First-principles data

the Sc-doped Σ7 (321)[-111] symmetric tilt grain boundary of bcc Mo (substituting for Mo, 2.69 solute atoms per nm²) was studied in LAK + Landauer transport (remark: the same calculation in r2SCAN missed its lab check on pure metals' clean boundaries; the solute changed the boundary's structure; may not be converged), where its specific resistance added to the clean boundary's equals 0.176 fΩ m², its specific resistance equals 0.977 fΩ m², its mean electron reflection probability equals 52.8 % and its Landauer conductance per area equals 0.5403 ×10¹⁵ S/m².

anatase TiO2 with 1 Zn for Ti and 2 interstitial H in 16 formula units (lowest arrangement found, stress-free, space group P1) was studied in HSE06 on r²SCAN+rVV10 geometries (remark: not checked against measurements), where its calculated band gap equals 3.7 eV.